First-principles data

ordered Hf0.5Zr0.5S2 [P-3m1], I_S center (next to 3 Zr), 1 in 16 / PET-OMat-S+D3(BJ) (machine-learned potential) / substitution energy E_sub: 0.44 eV